Simulation summary

## orthorhombic CeSi$_2$P$_6$ (Cmc2$_1$, orthorhombic)
r2SCAN results
magnetic moment per atom: 0.11 μB per atom